According to HSE06, the Sc_Hf defect in HfO2 (hafnium oxide) [Pca21, No. 29] (charge 0, spin 1/2, about C1 symmetry, nucleus: Sc with 7 O at 2.11 to 2.31 Å, part of the defect, 2.16 Å from the atom with the most spin) (remark: transition-metal guests' couplings missed their lab check; a lower, rearranged state exists; the electron may be partly the host's own) has a ⁴⁵Sc HFC principal component A_ii (smallest by absolute value) of -14.1 MHz, a principal ⁴⁵Sc hyperfine coupling constant (second largest in magnitude) of -14.4 MHz, a largest-magnitude principal value of the ⁴⁵Sc hyperfine tensor of -15.2 MHz and a core contribution to the ⁴⁵Sc Fermi contact term of 1.46 MHz.